Simulation summary

| crystal | space group | case | method | remark | defect formation energy [eV] |
|---|---|---|---|---|---|
| SrLaGaO₄ (strontium lanthanum gallate) | No. 44 | neutral Ga antisite on the Sr site, -1.5% biaxial (100) strain, 35-atom supercell, elemental reference states | PET-OMat-S (machine-learned potential) | - | 4.36 |
| BAlP₂ | No. 160 | neutral B antisite on the Al site, relative to the pure elements, supercell of 28 atoms | PW91 | doubtful: it includes the strain energy of another functional's geometry | -0.22 |
| SiGe | No. 156 | neutral H interstitial, Ge-rich environment, 32 atoms per supercell | rSCAN | doubtful: it includes the strain energy of another functional's geometry | 1.77 |
| PdTaNbS₆ | No. 8 | neutral Pd self-interstitial, relative to the pure elements, supercell of 27 atoms | PBE+D3(BJ) | - | -0.05 |
| GeSb2Se4 | R-3m | neutral Ge-on-Se antisite (next to 3 Ge and 3 Se), 28-atom cell, from the pure elements | DFT-PBEsol | - | 0.12 |
| W3Mo5 | C2/m | neutral W vacancy (next to 5 Mo and 3 W), 32-atom cell, Mo-rich | MACE-MPA-0 (machine-learned potential) | - | 3.22 |
| BiInO₃ (bismuth indate) | No. 155 | neutral H interstitial, relative to the pure elements, supercell of 30 atoms | PBE+D3(BJ) | doubtful: it includes the strain energy of another functional's geometry | 1.38 |
| Ge4SSe2Te | Pm | neutral Te-on-Se antisite (site 2 of 2), 32-atom cell, from the pure elements | rev-vdW-DF2 | - | 0.45 |
| CrFeO₃ | No. 148 | neutral Fe antisite on the Cr site, relative to the pure elements, supercell of 40 atoms | DFT-PBE | doubtful: the cell isn't fully relaxed | 2.15 |
| Si₇C | No. 8 | neutral C antisite on the Si site (site 6 of 7), C-rich environment, 32 atoms per supercell | DFT-PBEsol | - | 2.70 |
| HfZrO₄ (HZO) | No. 11 | neutral Hf vacancy, relative to the pure elements, supercell of 24 atoms | RPBE | doubtful: it includes the strain energy of another functional's geometry | 13.47 |
| LaY3O6 | P3m1 | neutral La-on-Y antisite (site 3 of 3), 30-atom cell, from the pure elements | r²SCAN+rVV10 | - | 0.47 |
| PtNiGeSi | No. 6 | neutral Ge vacancy (8-fold site), relative to the pure elements, supercell of 32 atoms | MACE-MPA-0 (machine-learned potential) | - | 1.07 |
| TiGa₃N₄ | No. 221 | neutral N vacancy (next to 4 Ga and 2 Ti), relative to the pure elements, supercell of 32 atoms | DFT-PBE | - | 2.01 |
| NbMoSe₄ | No. 187 | neutral Nb antisite on the Mo site, relative to the pure elements, supercell of 24 atoms | PBE+D3(BJ) | - | -0.54 |
| luzonite AlGa₃As₄ | - | neutral Al vacancy, relative to the pure elements, supercell of 64 atoms | DFT-r2SCAN | doubtful | 4.16 |
| BP (boron phosphide) | No. 44 | neutral P vacancy, -1.2% biaxial (110) strain, 32-atom supercell, P-rich conditions | DFT-PBEsol | - | 5.86 |
| CaCd₃ | No. 221 | neutral Cd vacancy, Cd-rich environment, 32 atoms per supercell | PET-OMat-S (machine-learned potential) | - | 0.64 |
| Sb₂SeTe₂ | - | neutral Sb vacancy (next to 6 Te) in a sheet, relative to the pure elements, supercell of 35 atoms | WC | doubtful: it includes the strain energy of another functional's geometry | 1.88 |
| HfZr3Ti2N6 | P-3m1 | neutral Ti vacancy, 48-atom cell, from the pure elements | LAK | doubtful: it includes the strain energy of another functional's geometry | 2.54 |
| GeSi₇ | No. 146 | neutral Si antisite on the Ge site, Si-rich environment, 32 atoms per supercell | DFT-PBEsol | - | 0.96 |
| Li4TiO4 | Cmcm | neutral O interstitial, 36-atom cell, from the pure elements | DFT-PBE | - | 0.99 |
| W3S4Se2 | Cm | neutral W-on-Se antisite (site 2 of 2), 27-atom cell, from the pure elements | PET-OMat-S (machine-learned potential) | doubtful: it includes the strain energy of another functional's geometry | 5.41 |
| Hf2ZrSe6 | C2/m | neutral Zr-on-Hf antisite, 27-atom cell, from the pure elements | PBE+D3(BJ) | - | -0.05 |